Formula & System & Functional & Remark & Activation energy for motion of an equal area of pristine domain wall [eV] \\
\hline
N in place of O at the 180° domain wall on (010) in polar orthorhombic (Pca21) HfO2 & with the tetragonal pattern reversed and the polar layers in register, which is locally Pbca, charge -1, defect at (0.25, 0.75, 0.25) of the non-polar parent's cell, 3-fold O site, one defect per 53 Å² of wall, wall moving with oxygen staying in its cation tetrahedron & HSE06 on r2SCAN+rVV10 geometries & not checked against measurements & 1.934 \\